Calculated properties

We ran DFT-PBEsol on an atomically thin sheet of InSe (-0.8% uniaxial strain along a shortest lattice vector) and found that its E$_{strain}$ is 0.419 meV/atom and its uniaxial membrane stress (negative in compression) is -0.418 N/m.
We ran PET-OMAD-S+D3(BJ) (machine-learned potential) on La3TaS7 [Cmcm] (+2% biaxial strain in the (001) plane) and found that its E$_{strain}$ is 5.854 meV/atom and its mean in-plane stress (negative in compression) is 2.010 GPa.
We ran PET-OMat-S (machine-learned potential) on Co$_6$IrCu$_2$Ru$_6$ [Cm, No. 8] (+1.6% uniaxial strain along [001], other dimensions held) (remark: not the ground state) and found that its E$_{strain}$ is 3.593 meV/atom and its stress along the uniaxial loading direction (positive for tension) is 5.625 GPa.
When In$_2$TeS [Ima2, No. 46] (-1.2% biaxial strain in the (001) plane) is calculated with DFT-r2SCAN, the E$_{strain}$ is 1.363 meV/atom and the mean in-plane stress (negative in compression) is -0.606 GPa.